First-principles data

- Sr2MgH6 (space group P-3m1): rev-vdW-DF2 formation energy -0.52 eV/atom
- Ba3Ce2O7 (space group Cmc21): r2SCAN meta-GGA formation energy -3.32 eV/atom